At the rev-vdW-DF2 level, the bond-breaking step that turns adsorbed Hf(NH₃)I₄ into adsorbed Hf(NH₃)I₃ plus iodine adatom on Hf/N-terminated HfN(100) shows a d(Hf–I) at the transition state for the bond being cleaved of 3.94 angstrom, an absolute value of the transition-state imaginary frequency, frozen slab of 28 cm^-1, a net adsorbate charge at the transition state from Bader analysis of -0.98 e and a zero-point energy contribution to the forward activation barrier of -0.01 eV.